Simulation summary

Crystal, System, Theory, Remark, Segregation energy from the film's middle (negative if favorable) [eV per Sn]
"substrate-free ZrO2 film with a thickness of 6 cation layers, cut parallel to the (100) plane of the polar Pca21 crystal", "P ∥ c, bare 1×2 surface cell (51 Å²), 1 Sn_Zr in the outermost cation layer", r2SCAN on r2SCAN+rVV10 geometries, the same calculation in r2SCAN+rVV10 missed its lab check; the doped film is only metastable; the doped film is only metastable with the dopants in the middle, -0.280